First-principles data

| Compound | Symmetry | System | Method | Remark | ΔQ (-1/-2) [amu^½ Å] | Maximum ionic displacement between the -1 and -2 charge states [Å] |
|---|---|---|---|---|---|---|
| alpha-GaN | - | Cd_Ga-Cd_Ga, total spin moment of 1 μB in the -1 charge state and 0 μB in the -2 charge state | HSE | the pair isn't bound at some charges | 1.35 | 0.07 |
| HfZrO4 | Pc | Si on Hf's site, net spin 1 μB at charge -1 and 0 μB at charge -2 | HISS | - | 2.36 | 0.18 |